Computed values

[OFR2] Ba2TaN3 [C2/c]: theoretical smallest direct gap = 2.139 eV
[DFT (LDA)] LaInOSe2 [P4/nmm]: theoretical smallest direct gap = 0.952 eV